DFT results

| crystal | space group | functional | result |
|---|---|---|---|
| In$_6$LaMg$_6$ | Immm, no. 71 | phonons alone in r2SCAN, at 300 K | r2SCAN electron mean free path at room temperature, including any spin-orbit correction 9.1 nm; intrinsic (phonon-limited) resistivity ρ$_e$-ph at room temperature (r²SCAN plus SOC correction, if any) 24.23 uOhm cm |
| CdOs$_2$Sc$_2$Zr | P4/mmm, no. 123 | the Boltzmann equation for a metal (on r2SCAN's electron-phonon coupling, with PBEsol's spin-orbit correction) | r2SCAN electron mean free path at room temperature, including any spin-orbit correction 13.1 nm; ρ$_{ph}$(300 K) 17.07 uOhm cm; ρ(300 K) for 8 nm × 8 nm wire (r2SCAN, SOC-corrected where applicable) 23.1 uOhm cm; τ$_{Drude}$ (300 K, r2SCAN, SOC-corrected where applicable) 20.5 fs; resistivity anisotropy ρ$_{max}$/ρ$_{min}$ (r2SCAN, with any spin-orbit correction) 1.51; r2SCAN electron-phonon resistivity at room temperature in the lowest-resistivity direction, including any SOC correction 13.25 uOhm cm |